With r2SCAN meta-GGA, we obtain for intermetallic FeNi5Pt2 (I4/mmm) a volume-normalized absorption cross section of a small nanosphere in water (400–700 nm) of 13 μm²/μm³ and a volume-normalized absorption cross section of a small nanosphere in water (700–1350 nm) of 3.1 μm²/μm³.
Calculations on Pd5AgSi (P4/mmm) with r2SCAN meta-GGA yield a volume-normalized absorption cross section of a small nanosphere in water (400–700 nm) of 19 μm²/μm³ and a volume-normalized absorption cross section of a small nanosphere in water (700–1350 nm) of 5.3 μm²/μm³.
Calculations on intermetallic MgAu2In (P2/m) with r2SCAN meta-GGA yield a volume-normalized absorption cross section of a small nanosphere in water (400–700 nm) of 8.1 μm²/μm³ and a volume-normalized absorption cross section of a small nanosphere in water (700–1350 nm) of 2.1 μm²/μm³.
With r2SCAN+rVV10, we obtain for B2 SnTe a volume-normalized absorption cross section of a small nanosphere in water (400–700 nm) of 6.6 μm²/μm³ and a volume-normalized absorption cross section of a small nanosphere in water (700–1350 nm) of 6.9 μm²/μm³.
Calculations on intermetallic La5Ni2Pd5 (C2/m) with r2SCAN meta-GGA yield a volume-normalized absorption cross section of a small nanosphere in water (400–700 nm) of 17 μm²/μm³ and a volume-normalized absorption cross section of a small nanosphere in water (700–1350 nm) of 5.9 μm²/μm³.
With r2SCAN meta-GGA, we obtain for intermetallic FeCoAl2 (Pmma) a volume-normalized absorption cross section of a small nanosphere in water (400–700 nm) of 19 μm²/μm³ and a volume-normalized absorption cross section of a small nanosphere in water (700–1350 nm) of 6.3 μm²/μm³.
Calculations on VCoAs (F-43m) with r2SCAN meta-GGA yield a volume-normalized absorption cross section of a small nanosphere in water (400–700 nm) of 6.9 μm²/μm³ and a volume-normalized absorption cross section of a small nanosphere in water (700–1350 nm) of 3.8 μm²/μm³.
With r2SCAN meta-GGA, we obtain for Ti3CBi (Cmcm) a volume-normalized absorption cross section of a small nanosphere in water (400–700 nm) of 14 μm²/μm³ and a volume-normalized absorption cross section of a small nanosphere in water (700–1350 nm) of 6.0 μm²/μm³.
With r2SCAN meta-GGA, we obtain for intermetallic Y3Ga2 (P4/mbm) a volume-normalized absorption cross section of a small nanosphere in water (400–700 nm) of 26 μm²/μm³ and a volume-normalized absorption cross section of a small nanosphere in water (700–1350 nm) of 5.3 μm²/μm³.
With r2SCAN meta-GGA, we obtain for intermetallic FePd5Cu4 (P4/mmm) a volume-normalized absorption cross section of a small nanosphere in water (400–700 nm) of 18 μm²/μm³ and a volume-normalized absorption cross section of a small nanosphere in water (700–1350 nm) of 4.0 μm²/μm³.
Calculations on intermetallic NiPdPtSn (P4/nmm) with r2SCAN meta-GGA yield a volume-normalized absorption cross section of a small nanosphere in water (400–700 nm) of 20 μm²/μm³ and a volume-normalized absorption cross section of a small nanosphere in water (700–1350 nm) of 5.3 μm²/μm³.
With r2SCAN meta-GGA, we obtain for intermetallic Zn8Ga2Al (C2/m) a volume-normalized absorption cross section of a small nanosphere in water (400–700 nm) of 5.8 μm²/μm³ and a volume-normalized absorption cross section of a small nanosphere in water (700–1350 nm) of 2.0 μm²/μm³.
With r2SCAN+rVV10, we obtain for lanthanum zirconium antimonide (LaZrSb) (P4/nmm) a volume-normalized absorption cross section of a small nanosphere in water (400–700 nm) of 15 μm²/μm³ and a volume-normalized absorption cross section of a small nanosphere in water (700–1350 nm) of 7.3 μm²/μm³.
With r2SCAN meta-GGA, we obtain for intermetallic TiCuGa (Imma) a volume-normalized absorption cross section of a small nanosphere in water (400–700 nm) of 18 μm²/μm³ and a volume-normalized absorption cross section of a small nanosphere in water (700–1350 nm) of 5.6 μm²/μm³.
Calculations on barium gold aluminum germanide (BaAu4Al8Ge) (P4mm) with r2SCAN meta-GGA yield a volume-normalized absorption cross section of a small nanosphere in water (400–700 nm) of 15 μm²/μm³ and a volume-normalized absorption cross section of a small nanosphere in water (700–1350 nm) of 7.8 μm²/μm³.
With r2SCAN meta-GGA, we obtain for intermetallic Rh6ZnAl5 (Cmmm) a volume-normalized absorption cross section of a small nanosphere in water (400–700 nm) of 16 μm²/μm³ and a volume-normalized absorption cross section of a small nanosphere in water (700–1350 nm) of 6.2 μm²/μm³.
With r2SCAN meta-GGA, we obtain for Ba3Au2Al7 (R-3m) a volume-normalized absorption cross section of a small nanosphere in water (400–700 nm) of 16 μm²/μm³ and a volume-normalized absorption cross section of a small nanosphere in water (700–1350 nm) of 5.0 μm²/μm³.
With r2SCAN meta-GGA, we obtain for strontium platinum germanide (Sr2Pt8Ge) (Amm2) a volume-normalized absorption cross section of a small nanosphere in water (400–700 nm) of 16 μm²/μm³ and a volume-normalized absorption cross section of a small nanosphere in water (700–1350 nm) of 4.5 μm²/μm³.
With r2SCAN meta-GGA, we obtain for LaCo2Al5 (Immm) a volume-normalized absorption cross section of a small nanosphere in water (400–700 nm) of 15 μm²/μm³ and a volume-normalized absorption cross section of a small nanosphere in water (700–1350 nm) of 7.0 μm²/μm³.
Calculations on intermetallic V3Fe (Pm-3n) with r2SCAN meta-GGA yield a volume-normalized absorption cross section of a small nanosphere in water (400–700 nm) of 10 μm²/μm³ and a volume-normalized absorption cross section of a small nanosphere in water (700–1350 nm) of 2.5 μm²/μm³.
Calculations on CoZnSb (F-43m) with r2SCAN meta-GGA yield a volume-normalized absorption cross section of a small nanosphere in water (400–700 nm) of 17 μm²/μm³ and a volume-normalized absorption cross section of a small nanosphere in water (700–1350 nm) of 7.9 μm²/μm³.
With r2SCAN meta-GGA, we obtain for Ni2AuGa (P4/mmm) a volume-normalized absorption cross section of a small nanosphere in water (400–700 nm) of 17 μm²/μm³ and a volume-normalized absorption cross section of a small nanosphere in water (700–1350 nm) of 3.0 μm²/μm³.
With r2SCAN meta-GGA, we obtain for intermetallic BaCu4Al8 (I4/mmm) a volume-normalized absorption cross section of a small nanosphere in water (400–700 nm) of 8.7 μm²/μm³ and a volume-normalized absorption cross section of a small nanosphere in water (700–1350 nm) of 3.4 μm²/μm³.
With r2SCAN meta-GGA, we obtain for intermetallic Pd3Au2In4 (C2/m) a volume-normalized absorption cross section of a small nanosphere in water (400–700 nm) of 19 μm²/μm³ and a volume-normalized absorption cross section of a small nanosphere in water (700–1350 nm) of 3.9 μm²/μm³.